Calculated properties

Calculations on RuOF4(g) + (CH3)2NNH2(g) → RuO(CH3N(CH3)NH)F3(g) + HF(g) with ωB97M-V//ωB97X-D3(BJ) (remark: this method missed its lab check on activation energies) yield an enthalpy of the singlet transition state relative to the separated reactants at 298 K of -72.3 kJ/mol. With PBE0-D3(BJ)//ωB97X-D3(BJ), we obtain for IrCl(CO)$_3$ + SiH$_3$N(CH$_3$)$_2$ → Ir(N(CH$_3$)$_2$)(CO)$_3$ + SiH$_3$Cl (ligand exchange, gas phase) (remark: not checked against measurements; the saddle lies below the separated products) an enthalpy of the singlet transition state relative to the separated reactants at 298 K of 35.0 kJ/mol. With ωB97M-V//ωB97X-D3(BJ), we obtain for the gas-phase abstraction Ta(CH3O)5 + CH3 → Ta(CH3O)4(HCHO) + CH4 (remark: this method missed its lab check on activation energies) a ΔH‡(298 K) relative to separated reactants on the doublet surface of 38.3 kJ/mol. With r²SCAN-D4//ωB97X-D3(BJ), we obtain for the gas-phase formation of MoBrF$_5$ and HF from MoF$_6$ and HBr by protonolysis (remark: the same calculation in ωB97M-V missed its lab check on activation energies; part of the path wasn't followed, so the barrier may be higher) an enthalpy of the singlet transition state relative to the separated reactants at 298 K of 76.7 kJ/mol. With ωB97M-V//ωB97X-D3(BJ), we obtain for the gas-phase protolysis Hf(OH)I3 + H2O → Hf(OH)2I2 + HI (remark: this method missed its lab check on activation energies) an enthalpy of the singlet transition state relative to the separated reactants at 298 K of 18.5 kJ/mol. With PBE0-D3(BJ)//ωB97X-D3(BJ), we obtain for the abstraction reaction SiH(CH$_3$)$_3$ + CH$_3$ → SiH(CH$_2$)(CH$_3$)$_2$ + CH$_4$ in the gas phase (remark: the same calculation in ωB97M-V missed its lab check on activation energies) a ΔH‡(298 K) relative to separated reactants on the doublet surface of 36.1 kJ/mol. Calculations on the gas-phase ligand exchange Pt(acac)2 + AlI3 → Pt(acac)I + Al(acac)I2 (acac: acetylacetonate) with PBE0-D3(BJ)//ωB97X-D3(BJ) (remark: not checked against measurements; a far lower saddle may exist) yield an enthalpy of the singlet transition state relative to the separated reactants at 298 K of -2.1 kJ/mol. With PBE0-D3(BJ)//ωB97X-D3(BJ), we obtain for the gas-phase formation of Mo(OH)$_4$Cl and HCl from Mo(OH)$_3$Cl$_2$ and H$_2$O by protonolysis (remark: the same calculation in ωB97M-V missed its lab check on activation energies; the saddle lies below the separated products) a ΔH‡(298 K) relative to separated reactants on the doublet surface of 11.9 kJ/mol. With CCSD(T)//ωB97X-D3(BJ), we obtain for the gas-phase formation of BCl(OH)$_2$ and HCl from BCl$_2$OH and H$_2$O by protonolysis (remark: the same calculation in ωB97M-V missed its lab check on activation energies) an enthalpy of the singlet transition state relative to the separated reactants at 298 K of 50.4 kJ/mol. Calculations on the gas-phase protolysis NbCp(CO)4 + HCOOH → Nb(HCOO)(CO)4 + CpH with r²SCAN-D4//ωB97X-D3(BJ) (remark: the same calculation in ωB97M-V missed its lab check on activation energies) yield an enthalpy of the singlet transition state relative to the separated reactants at 298 K of 119.7 kJ/mol. With PW6B95-D3(BJ)//ωB97X-D3(BJ), we obtain for the gas-phase formation of Ta(OH)$_2$I$_3$ and HI from Ta(OH)I$_4$ and H$_2$O by protonolysis (remark: the same calculation in ωB97M-V missed its lab check on activation energies) an enthalpy of the singlet transition state relative to the separated reactants at 298 K of 6.0 kJ/mol. With r²SCAN-D4//ωB97X-D3(BJ), we obtain for the gas-phase protolysis Ta(OH)F4 + H2O → Ta(OH)2F3 + HF (remark: the same calculation in ωB97M-V missed its lab check on activation energies; the saddle lies below the separated products) an enthalpy of the singlet transition state relative to the separated reactants at 298 K of 8.1 kJ/mol.